Calculated properties

HSE06//r²SCAN+rVV10 predicts that the reaction HF(g) → HF(surface, split or whole) on initially bare 4H-SiC(11-20) after adsorption of 14.9 HF per nm² (1.07 nm² cell) (remark: r2SCAN+rVV10 missed its lab check on metals; a rebuilt layer, which a real surface needn't reach) has an average ΔE of reaction over the coverage range from zero to the present coverage of -2.58 eV and a mean energy of reaction for raising the coverage from 11.2 per nm² to this value of -1.49 eV. r²SCAN+rVV10 gives the reaction H(surface) + HCl(g) → Cl(surface) + H2(g) on diamond(100)-(2×1), with one H on each dimer atom, after replacing 1.0 H per nm² by Cl (1.01 nm² cell) (remark: this method missed its lab check on metals) an average ΔE of reaction over the coverage range from zero to the present coverage of 0.57 eV. RPBE//r²SCAN+rVV10 gives the reaction O(g) → O(surface) on Ir(100) surface carrying 10.2 adsorbed oxygen atoms per nm², with no termination before adsorption (1.18 nm² cell) (remark: r2SCAN+rVV10 missed its lab check; a rebuilt layer, which a real surface needn't reach) an average ΔE of reaction over the coverage range from zero to the present coverage of -4.26 eV. HSE06//r²SCAN+rVV10 gives the reaction O(surface) + 1/2 S2(g) → S(surface) + 1/2 O2(g) on initially bare α-quartz SiO2(0001), closed by siloxane bridges, after replacing 2.8 O per nm² by S (1.44 nm² cell) (remark: not checked against measurements) an average ΔE of reaction over the coverage range from zero to the present coverage of 3.05 eV. HSE06//r²SCAN+rVV10 predicts that the reaction H(surface) + HBr(g) → Br(surface) + H2(g) on Ge(111):H, one H on each top Ge atom, after substituting Br for 2.4 H per nm² (1.25 nm² cell) (remark: r2SCAN+rVV10 missed its lab check on metals) has an average ΔE of reaction over the coverage range from zero to the present coverage of -0.70 eV and a mean energy of reaction for raising the coverage from 0.8 per nm² to this value of -0.69 eV. r²SCAN+rVV10 gives the reaction O(surface) + 2 HCl(g) → 2 Cl(surface) + H2O(g) on hexagonal La₂O₃(0001), initially bare, with 0.8 O per nm² each replaced by 2 Cl (1.20 nm² cell) (remark: not checked against measurements) an average ΔE of reaction over the coverage range from zero to the present coverage of -2.68 eV. rev-vdW-DF2//r²SCAN+rVV10 predicts that the reaction O(surface) + 2 HF(g) → 2 F(surface) + H2O(g) on initially clean anatase TiO₂(001) after substitution of 5.5 O atoms per nm², each by 2 F (1.28 nm² cell) (remark: not checked against measurements; the starting surface has a lower form) has an average ΔE of reaction over the coverage range from zero to the present coverage of -1.79 eV and a mean energy of reaction for raising the coverage from 3.1 per nm² to this value of -1.22 eV. RPBE//r²SCAN+rVV10 gives the reaction 1/2 F2(g) → F(surface) on initially bare Ru(10-10), after adsorbing 8.7 F per nm² (0.92 nm² cell) (remark: r2SCAN+rVV10 missed its lab check; its electronic state is in doubt; r2SCAN+rVV10's magnetism here may be an artefact) an average ΔE of reaction over the coverage range from zero to the present coverage of -2.81 eV and a mean energy of reaction for raising the coverage from 6.5 per nm² to this value of -2.46 eV. r²SCAN+rVV10 predicts that the reaction 1/2 N2(g) → N(surface) on Al(100) surface carrying 12.6 adsorbed nitrogen atoms per nm², with no termination before adsorption (1.27 nm² cell) (remark: this method missed its lab check; a rebuilt layer, which a real surface needn't reach) has an average ΔE of reaction over the coverage range from zero to the present coverage of -2.30 eV and a mean energy of reaction for raising the coverage from 9.4 per nm² to this value of -2.94 eV. rev-vdW-DF2//r²SCAN+rVV10 predicts that the reaction O(g) → O(surface) on O-covered buckled-dimer Si₀.₅Ge₀.₅(100)-p(2×2) (1.6 O per nm², starting from the bare surface) (1.23 nm² cell) (remark: r2SCAN+rVV10 missed its lab check on metals; a rebuilt layer, which a real surface needn't reach; one random arrangement of the alloy) has an average ΔE of reaction over the coverage range from zero to the present coverage of -6.78 eV. rev-vdW-DF2//r²SCAN+rVV10 predicts that the reaction O(g) → O(surface) on initially bare InP(110), after adsorbing 0.7 O per nm² (1.47 nm² cell) (remark: r2SCAN+rVV10 missed its lab check on metals; this coverage is unstable against its neighbours, or a lower structure was missed) has an average ΔE of reaction over the coverage range from zero to the present coverage of -4.87 eV. rev-vdW-DF2//r²SCAN+rVV10 predicts that the reaction O(surface) + F2(g) → 2 F(surface) + 1/2 O2(g) on pristine rutile GeO₂(110) after substitution of 2 F for each of 8.4 O/nm² (1.07 nm² cell) (remark: not checked against measurements; sensitive to the slab's thickness) has an average ΔE of reaction over the coverage range from zero to the present coverage of -3.79 eV. HSE06//r²SCAN+rVV10 gives the reaction O(surface) + H2S(g) → S(surface) + H2O(g) on initially clean MgO(100) with 2.8 nm⁻² O exchanged for S (1.41 nm² cell) (remark: not checked against measurements) an average ΔE of reaction over the coverage range from zero to the present coverage of 0.21 eV and a mean energy of reaction for raising the coverage from 0.7 per nm² to this value of 0.27 eV. rev-vdW-DF2//r²SCAN+rVV10 gives the reaction NH3(g) → N(surface) + 3/2 H2(g) on initially bare Rh(100), after adsorbing 10.5 N per nm² (1.15 nm² cell) (remark: r2SCAN+rVV10 missed its lab check; a rebuilt layer, which a real surface needn't reach; r2SCAN+rVV10's magnetism here may be an artefact) an average ΔE of reaction over the coverage range from zero to the present coverage of 0.77 eV. RPBE//r²SCAN+rVV10 predicts that the reaction HBr(g) → HBr(surface, split or whole) on initially clean GaN(10-10) with 4.1 adsorbed HBr molecules per nm² (0.99 nm² cell) (remark: not checked against measurements) has an average ΔE of reaction over the coverage range from zero to the present coverage of -2.63 eV and a mean energy of reaction for raising the coverage from 3.0 per nm² to this value of -2.64 eV. rev-vdW-DF2//r²SCAN+rVV10 gives the reaction I(g) → I(surface) on ZrN(100) + 7.2 I/nm² (adsorbed on the bare surface) (0.84 nm² cell) (remark: not checked against measurements) an average ΔE of reaction over the coverage range from zero to the present coverage of -2.92 eV.